* rock-salt strontium sulphide: r2SCAN+D3(BJ)-ATM mean electronic relative permittivity 4.295, long-wavelength refractive index (mean over directions) 2.072, birefringence (extraordinary less ordinary index) 0.000 [experiment: electronic permittivity 4.4 (rock-salt), refractive index 2.107 (at 589 nm, 298 K)]
* LiCu₈ in C2/m, #12: DFT-r2SCAN density of states within about 0.4 eV of the Fermi level 0.283 states/eV per atom
* BaMn₂As₂O in P4/mmm, #123, neutral As monovacancy (V_As), 24-atom supercell, elemental reference states: DFT-HSE06 (remark: doubtful: it includes the strain energy of another functional's geometry) formation energy 0.10 eV
* LaY₄Al₅(110) surface in P4/mmm, #123, 10.2 Å thin film: HSE03+SOC density of states within about 0.2 eV of the Fermi level 0.417 states/eV per atom
* Cd₂Zn₂S₃Te in Pm, #6, neutral S monovacancy (V_S) (site 1 of 3), 32-atom supercell, elemental reference states: DFT-PBEsol formation energy 3.20 eV
* Cd₃La₄Ge in P4/mmm, #123: SG4 theoretical band gap 0.00 eV
* Ag₃Cu in P6̄m2, #187, Ni-for-Cu substitution (Ni_Cu), 1-in-9 replacement: PET-OMat-S (machine-learned potential) substitution energy 0.28 eV
* TiNi4 in I4/m: MACE-MPA-0 (machine-learned potential) volume 11.7 Å³/atom
* MgZrSb2 in P-3m1, (10-10) surface, 10.6 Å film: DFT-PBEsol surface energy 0.87 J/m2
* Ca₃Ir₄Si₄ in I4̄2m, #121, Cu-for-Ir substitution (Cu_Ir), 1-in-12 replacement: HSE12 density of states within about 0.4 eV of the Fermi level 0.275 states/eV per atom
* BaI₂O₆(110) surface in C2/c, #15, 12.3 Å thin film: SevenNet-l3i5 (machine-learned potential) surface energy 0.23 J/m2
* HfFeNiSi₂(100) surface in I4̄m2, #119, 3.7 Å thin film: DFT-PBEsol (remark: doubtful) density of states within about 0.2 eV of the Fermi level 0.597 states/eV per atom